Computed values

According to r2SCAN+rVV10, AgCsF<sub>3</sub> [I4/mcm] has a largest local moment of 0.42 μB, a saturation magnetization of 0.00 T and an energy of the lowest non-ferromagnetic order relative to the ferromagnetic state of -14 meV per magnetic atom.
At the r2SCAN meta-GGA level, RuRb<sub>4</sub>O<sub>4</sub> [C2/m] (remark: the magnetic order is undecided) shows a largest local moment of 1.00 μB, a saturation magnetization of 0.00 T and an energy of the lowest non-ferromagnetic order relative to the ferromagnetic state of -1 meV per magnetic atom.
At the r2SCAN meta-GGA level, U<sub>3</sub>O<sub>7</sub> [Immm] (remark: the magnetic order is undecided) shows a largest local moment of 1.25 μB, a saturation magnetization of 0.40 T, a magnitude of the spin polarization at the Fermi level of 100 % and an energy of the lowest non-ferromagnetic order relative to the ferromagnetic state of 0.0 meV per magnetic atom.
At the r2SCAN meta-GGA level, HfEuN<sub>2</sub> [Fd-3m] shows a largest local moment of 6.45 μB, a saturation magnetization of 1.44 T, a magnitude of the spin polarization at the Fermi level of 79 % and an energy of the lowest non-ferromagnetic order relative to the ferromagnetic state of 15 meV per magnetic atom.
According to r2SCAN+rVV10, TcBr<sub>3</sub> [Fddd] has a largest local moment of 1.53 μB, a saturation magnetization of 0.22 T, a magnitude of the spin polarization at the Fermi level of 100 % and an energy of the lowest non-ferromagnetic order relative to the ferromagnetic state of 0.0 meV per magnetic atom.
At the r2SCAN+U+rVV10 level, NiHPO<sub>4</sub>·H<sub>2</sub>O [Cc] shows a largest local moment of 1.72 μB, a saturation magnetization of 0.00 T and an energy of the lowest non-ferromagnetic order relative to the ferromagnetic state of -5 meV per magnetic atom.
At the DFT (PBEsol) level, CrScF<sub>5</sub> [C2/m] shows a largest local moment of 2.92 μB, a saturation magnetization of 0.00 T and an energy of the lowest non-ferromagnetic order relative to the ferromagnetic state of -1 meV per magnetic atom.
In the lab, CrS (C2/c) shows an ordered moment of 3.4 μB (for Cr, 77 K). According to r2SCAN meta-GGA, CrS [P42/mmc] has a largest local moment of 3.31 μB, a saturation magnetization of 0.00 T and an energy of the lowest non-ferromagnetic order relative to the ferromagnetic state of -27.6 meV per magnetic atom.